Formula & Symmetry & System & Functional & E$_{form}$ [eV/atom] & experiment \\
\hline
Ba2YIrO6 & Fm-3m & - & DFT-r2SCAN & -2.6 & - \\
orthorhombic TaCoNi$_{2}$ & No. 38 & - & DFT-r2SCAN & -0.3 & - \\
Ba12In3O4 & Im-3 & - & r2SCAN+rVV10 & -1.4 & - \\
TmAgW2O8 & I-4 & - & DFT-r2SCAN & -2.5 & - \\
hexagonal Sc$_{2}$CSb & No. 194 & - & DFT-r2SCAN & -0.9 & - \\
tetragonal Co$_{5}$SiB$_{2}$ & No. 140 & - & DFT-PBEsol & -0.4 & - \\
orthorhombic Al$_{2}$SiTe & No. 33 & - & r2SCAN+rVV10 & -0.2 & - \\
CuV2O6 & P-1 & - & DFT-PBEsol & -2.0 & - \\
monoclinic Ni$_{6}$SiP & No. 11 & treated as non-magnetic & DFT-r2SCAN & -0.4 & - \\
LiLuSe2 & R-3m & - & DFT-r2SCAN & -1.9 & - \\
cubic Zr$_{3}$Sn & No. 221 & - & DFT-r2SCAN & -0.4 & - \\
rock salt scandium arsenide & - & - & DFT-PBEsol & -1.4 & formation enthalpy -272.7 kJ/mol, or -1.413 eV/atom (NaCl type, 298 K) \\
tetragonal CaAg$_{4}$Al$_{8}$ & No. 139 & - & DFT-r2SCAN & -0.1 & - \\
orthorhombic InGaS$_{3}$ & No. 36 & - & HSE06+D3 & -0.8 & - \\
MgRuO4 & P2/c & - & DFT-r2SCAN & -1.6 & - \\
cubic Tl$_{2}$Ge$_{2}$O$_{7}$ & No. 227 & - & r2SCAN+rVV10 & -1.4 & - \\
rhombohedral La$_{2}$Pt$_{3}$P & No. 166 & - & DFT-r2SCAN & -1.1 & - \\
Sr2PtZn3 & Fmmm & - & DFT-r2SCAN & -0.5 & - \\
CsHgI3 & C2/m & - & r2SCAN+rVV10 & -0.9 & - \\
SbTeSe3 & P21/m & - & r2SCAN+rVV10 & 0.0 & - \\
tetragonal CaGeTe$_{2}$ & No. 123 & - & r2SCAN+rVV10 & -0.9 & - \\
monoclinic SrYPd & No. 14 & - & DFT-r2SCAN & -0.5 & - \\
pseudobrookite-type aluminium titanate & - & - & PBE0 & -3.2 & formation enthalpy -2607.1 kJ/mol (rhomb, 298 K) \\
La2GaAs & Cmcm & - & DFT-r2SCAN & -1.2 & - \\
tetragonal BaAu$_{2}$Sn$_{2}$ & No. 129 & - & DFT-r2SCAN & -0.6 & - \\
orthorhombic Ti$_{2}$Ni$_{3}$Cu$_{3}$ & No. 25 & - & DFT-r2SCAN & -0.3 & - \\
beta-Sr$_{2}$GeN$_{2}$ & - & - & r2SCAN+rVV10 & -0.9 & - \\
tetragonal In$_{5}$Bi$_{2}$Te & No. 140 & - & r2SCAN+rVV10 & -0.1 & - \\
tetragonal Ta$_{3}$Te$_{2}$ & No. 139 & - & DFT-r2SCAN & -0.3 & - \\
Er4GaS2 & Cmcm & - & DFT-r2SCAN & -1.5 & - \\
rhombohedral Si$_{2}$Te & No. 166 & - & vdW-DF-cx & 0.2 & - \\
monoclinic La$_{3}$YSc$_{4}$O$_{12}$ & No. 6 & - & DFT-r2SCAN & -3.8 & - \\